Computed values

formula & space group & theory & mass density [g/cm³] & energy relative to competing phases [meV per atom] & cohesive energy [eV per atom] \\
\hline
PdZrO4 & Cmmm & r2SCAN & 6.15 & 85 & 5.54 \\
RbTl$_{3}$Cr$_{2}$V$_{2}$Cl$_{12}$ & Pm & r2SCAN & 4.29 & 7 & 3.49 \\